According to PBEsol, NbMo5PtCu [#25] has a density of states within about 0.2 eV of the Fermi energy of 1.031 states/eV per atom, a G_Hill of 98.58 GPa, a Hill-averaged Young's modulus of 262.4 GPa, a Hill-averaged Poisson ratio of 0.331, a longitudinal wave velocity of the polycrystalline aggregate of 5.835 km s⁻¹ and an isotropic aggregate VS of 2.935 km s⁻¹.
At the SOGGA level, YMgPd6 [#123] (in the CaMgPd6 lattice) shows a density of states within about 0.2 eV of the Fermi energy of 0.924 states/eV per atom.
At the r2SCAN-L level, MgZrRhIn [#216] shows a density of states within about 0.2 eV of the Fermi energy of 0.542 states/eV per atom and a mean Fermi speed of 3.629 10⁵ m/s.
According to LDA, Nb5Mo [Cmmm] has a density of states within about 0.2 eV of the Fermi energy of 1.188 states/eV per atom.